{"formula": "Li₂NbBiO₆", "sg": "R3̄, No. 148", "case": "W_Nb, site fraction 1/4", "xc": "PBE", "lattice parameter along the a axis [angstrom]": 5.268, "c-axis lattice parameter [angstrom]": 14.57, "mean dopant–neighbour distance over the 6 closest atoms [angstrom]": 1.939, "change in average atomic volume [%]": 0.828}
{"formula": "CSi₃(112̄0) surface", "sg": "R3m, No. 160", "case": "film thickness 5.0 Å", "xc": "WC", "remark": "doubtful: it includes the strain energy of another functional's geometry", "surface energy γ [J/m^2]": 1.23}